Calculated properties

[SevenNet-0 (machine-learned potential)] Ge2HfO6Zr [P4/mmm, tetragonal]: volume = 14.0 Å³ per atom
[SevenNet-l3i5 (machine-learned potential)] AlO6Sc2Y [R3, rhombohedral]: shear modulus (Hill average) = 75.83 GPa, Young's modulus (Hill average) = 196.8 GPa, elastic constant C11 = 303.1 GPa, elastic constant C12 = 149.7 GPa, elastic constant C13 = 94.13 GPa, elastic constant C33 = 216.6 GPa